Computed values

[G0W0@ωB97X-D3(BJ)//ωB97X-D3(BJ)] gaseous Cr(OAc)3, name: tris(acetato)chromium (remark: not checked against measurements): binding energy of occupied level 19 (counted from the highest, with levels of like energy grouped) = 24.4 eV, binding energy of occupied level 20 (counted from the highest, with levels of like energy grouped) = 30.4 eV, binding energy of occupied level 21 (counted from the highest, with levels of like energy grouped) = 33.6 eV